low-density a-InGaZnO₄ model with ρ = 5.53 g·cm⁻³, O atom (bonded to 1 In, 1 Ga and 2 Zn; 3.17 Å from the defect) at an O vacancy (charge 0; the missing O was bonded to 2 In, 1 Ga and 1 Zn; nearest metals Zn at 1.5 Å, Ga at 1.6 Å, In at 2.3 Å, In at 2.6 Å and Zn at 3.8 Å)
functional: LAK on r²SCAN geometries
remark: such values missed their lab check; a learned potential made the glass
C_Q(¹⁷O): -3.93 MHz